DFT-r2SCAN predicts that Sr2Pt3O8 (R-3m, no. 166) has a static dielectric constant κ of 8.8.
r²SCAN and r²SCAN+rVV10 gives cesium tetrachloroplatinate(II) (Cs2PtCl4) (P4/mmm, no. 123) a static dielectric constant κ of 4.5.
r²SCAN and r²SCAN+rVV10 predicts that antimony sulfide bromide (SbSBr) (Pnma, no. 62) has a static dielectric constant κ of 98.9.
r²SCAN+U+rVV10 and HSE06 predicts that MnSb2F8 (C2/m, no. 12) has a static dielectric constant κ of 12.7.
r²SCAN+rVV10 and HSE06 gives CsGdCdSe3 (Cmcm, no. 63) a static dielectric constant κ of 10.9.
PBEsol+U gives FePdTeO6 (P42nm) a static dielectric constant κ of 20.7.
r²SCAN+U and HSE06 predicts that MgNiP4O12 (C2/c, no. 15) has a static dielectric constant κ of 5.4.
DFT-r2SCAN predicts that tetragonal zirconium oxide sulfide (P4/nmm, no. 129) has a static dielectric constant κ of 21.8.
DFT-r2SCAN predicts that niobium oxide trifluoride (NbOF3) (P212121, no. 19) has a static dielectric constant κ of 10.7.
r²SCAN and r²SCAN+rVV10 gives CdZnTeSe (R3m, no. 160) a static dielectric constant κ of 11.4.
r²SCAN+U and HSE06 predicts that SrWF5 (C2/c) has a static dielectric constant κ of 4.9.
r²SCAN and r²SCAN+rVV10 predicts that SrLaCuTe3 (Cmcm, no. 63) has a static dielectric constant κ of 15.3.
r²SCAN+U and HSE06 predicts that Mg2Co3O8 (P63mc, no. 186) has a static dielectric constant κ of 11.6.
DFT-r2SCAN predicts that Ba2Ag2TeSF2 (P4mm, no. 99) has a static dielectric constant κ of 15.0.
DFT-r2SCAN gives δ-holmium sesquisulfide a static dielectric constant κ of 15.4.
r²SCAN+U and HSE06 predicts that Magnéli phase V6O11 has a static dielectric constant κ of 25.5.
DFT-r2SCAN gives filled skutterudite CeFe4P12 (Im-3, no. 204) a static dielectric constant κ of 37.7.
DFT-r2SCAN predicts that Zn4B2S6O25 (P-3, no. 147) has a static dielectric constant κ of 7.3.
DFT-r2SCAN predicts that sodium sulphite (Na2SO3) (P-3, no. 147) has a static dielectric constant κ of 6.3.
DFT-r2SCAN predicts that NdCuOTe (P4/nmm, no. 129) has a static dielectric constant κ of 17.3.
r²SCAN and PBEsol+U predicts that marcasite-type nickel diselenide has a static dielectric constant κ of 19.2.
r²SCAN and r²SCAN+rVV10 gives Cs2MgCl4 (Pnma) a static dielectric constant κ of 7.2.
DFT-r2SCAN gives sodium fluoroberyllate (Na2BeF4) (P21/c, no. 14) a static dielectric constant κ of 4.5.
r²SCAN+U and HSE06 predicts that Zn3FeInO6 (R3m, no. 160) has a static dielectric constant κ of 10.6.
DFT-r2SCAN predicts that CuAsP (P21/c, no. 14) has a static dielectric constant κ of 16.5.
r²SCAN and r²SCAN+rVV10 gives SrCa2P2 (P-3m1) a static dielectric constant κ of 12.9.
r²SCAN+U and HSE06 gives MgInCrO4 (P4122, no. 91) a static dielectric constant κ of 9.6.
r²SCAN and r²SCAN+rVV10 predicts that CsHoS2 (P63/mmc, no. 194) has a static dielectric constant κ of 11.3.
DFT-r2SCAN predicts that Mg3InGaO6 (R3m) has a static dielectric constant κ of 8.4.
r²SCAN and r²SCAN+rVV10 predicts that Ba2LaInSe4 (P2/m, no. 10) has a static dielectric constant κ of 19.2.
r²SCAN and r²SCAN+rVV10 gives Ag2CdGeTe4 (I-4, no. 82) a static dielectric constant κ of 13.9.
DFT-r2SCAN predicts that Cu2CdGeSe2S2 (Fmm2, no. 42) has a static dielectric constant κ of 12.4.